DFT results

monoclinic Pt6SiY2 (space group #12); PET-MAD-S 1.6 (machine-learned potential); lowest ω_opt(Γ) (< 0 if imaginary) 56.36 cm⁻¹
monoclinic GeIn2SnTe4 (space group #10); DFT (PBEsol); bulk elastic modulus 49 GPa
Pd2In3 (space group P-3m1), Ti substituting for In (11-fold site), 16.7% Ti; r2SCAN meta-GGA; density of states within about 0.4 eV of the Fermi energy 0.391 states/eV per atom
orthorhombic Ge3La2Pt (space group #25), Sr_La (next to 8 Ge and 4 Pt), 1 of 8 replaced; DFT (PBEsol); substitution energy 0.7 eV
hexagonal Al3Ge2Hf3Pt(10-10) surface (space group #189), d_slab = 5.9 Å; HSE12s (remark: doubtful: it includes the strain energy of another functional's geometry); E_surf 1.4 J m⁻²
tetragonal Ge2LaMgRh(1 0 0) surface (space group #119), d_slab = 6.2 Å; HSEsol; calculated bandgap energy 0.0 eV
orthorhombic AsIrTe(0 1 0) surface (space group #29), d_slab = 6.2 Å; rev-vdW-DF2; conduction band minimum below the vacuum level 4.5 eV
triclinic Ba3GaZn3 (space group #2), Zr_Ba (7-fold site), 1 of 12 replaced; optB88-vdW; density of states within about 0.4 eV of the Fermi energy 0.809 states/eV per atom
tetragonal AsHf2SiTe2 (space group #115); r2SCAN+D3(BJ); formation energy per atom -0.9 eV atom⁻¹
tetragonal Pd2ScY(1 1 0) surface (space group #123), d_slab = 7.1 Å; r2SCAN meta-GGA; average nearest-neighbor distance 2.799 Å; geometric slab thickness excluding atomic radii 5.028 Å; shortest nearest-neighbor distance 2.680 Å
orthorhombic CuInO4Si (space group #74), Bi_Si, 1 of 6 replaced; SevenNet-0 (machine-learned potential); substitution energy 3.9 eV
tetragonal BaIn6Zn (space group #123); r2SCAN meta-GGA; length of lattice vector a 5.028 Å; cell parameter along the c axis 8.765 Å